Cl₆InMgTi [P312, no. 149], fixed InCdTiCl₆ cell / optB86b-vdW / largest spin moment on one atom: 0.870 μB
GeSi [P6₃mc, no. 186] / PET-OMat-S (machine-learned potential) / elastic constant C44: 47.77 GPa / Poisson's ratio (Hill average): 0.204 / Vickers hardness (empirical estimate): 8.110 GPa / longitudinal speed of sound in a polycrystal: 6.159 km/s / transverse speed of sound in a polycrystal: 3.755 km/s / elastic Debye temperature: 441.0 K
BiNb₄Sb₃Sn₄ [I4mm, no. 107] / PBEsol / energy of formation: -0.15 eV/atom
CCrNNb [P4/mmm, no. 123] / LDA / density of states within about 0.4 eV of the Fermi level: 0.445 states/eV per atom / largest spin moment on one atom: 2.006 μB
GaHg₂LiSe₄ [I-4, no. 82] / PBEsol / elastic constant C13: 36.98 GPa / elastic constant C33: 56.63 GPa / elastic constant C44: 19.55 GPa / Poisson's ratio (Hill average): 0.344 / longitudinal speed of sound in a polycrystal: 3.179 km/s / transverse speed of sound in a polycrystal: 1.549 km/s
Pb4STe3 [R-3m], +1.5% biaxial strain in the (0001) plane / r2SCAN / strain normal to the (0001) plane: -1.556 %
C₂CoMn [Pm, no. 6] / r2SCAN / net moment: 0.88 μB/atom
K2Mn2STeSe [Cm] / PBEsol / mean distance from the Mn site to its 4 nearest neighbours: 2.577 Å
At₃P [R-3, no. 148] / r²SCAN+D3(BJ) (remark: doubtful) / mean electron mass: 0.49 m_e
TaW6Ru [P4/mmm] / LDA (remark: doubtful: it includes the strain energy of another functional's geometry) / energy of formation: 0.06 eV/atom
SnGeSeTe [Pmmm], at 2 GPa / r2SCAN / reflectance at 589 nm: 69.56 % / refractive index at 589 nm: 3.838 / extinction coefficient at 589 nm: 5.199 / refractive index at 193 nm: 1.229 / extinction coefficient at 193 nm: 1.430
V3Cr2 [R-3m] / r2SCAN / density of states within about 0.2 eV of the Fermi level: 0.858 states/eV per atom
Ge₂Mg [P6/mmm, no. 191] / PET-MAD-S 1.6 (machine-learned potential) / volume: 19.0 Å³/atom
CdHg₃S₄ [P-43m, no. 215], fixed MgHg₃S₄ cell / MACE-MPA-0 (machine-learned potential) / bulk modulus: 58 GPa
GeIrTe₄ [P2/m, no. 10], fixed IrSnTe₄ cell / HSE06 / density of states within about 0.2 eV of the Fermi level: 0.334 states/eV per atom
Ir3Ga [Fm-3m] / PBEsol+SOC / net moment: 0.02 μB/atom
HfS₇SeSn₃ [R3m, no. 160] / PBEsol / volume: 23.4 Å³/atom
Mg₆SSe₅ [P-62m, no. 189] / HSE06 / calculated smallest direct gap: 3.487 eV
Ag4Hg2Sn2SeS3Te4 [Cm], at 2 GPa / PBEsol / longest distance from Ag to its first shell of neighbours: 2.788 Å / change in volume: -5.115 %
AlRhRuTi [F-43m, no. 216], biaxially strained by +2.4% in the (110) plane / MS0 / energy relative to the unstrained cell: 20.50 meV/atom / mean in-plane stress, positive in tension: 9.802 GPa
Ba₃O₉W₂ [R-3m, no. 166] / PBEsol / energy of formation: -2.78 eV/atom
C2H3AuClN [P21/m], at 0.5 GPa / SevenNet-l3i5+D3(BJ) (machine-learned potential) / lowest optical phonon at the zone centre (negative if imaginary): 31.78 cm⁻¹
TiFe2Ge [Fm-3m], on the lattice of HfFe2Ge / LDA (remark: doubtful: differences from other cells or methods may come from unequal k-meshes, smearings or other settings) / bulk modulus: 157 GPa
PoTi [P6₃/mmc, no. 194] / r2SCAN (remark: doubtful: the average over energy may be far from the value at the Fermi level itself, and can even change the other way) / density of states within about 0.2 eV of the Fermi level: 0.674 states/eV per atom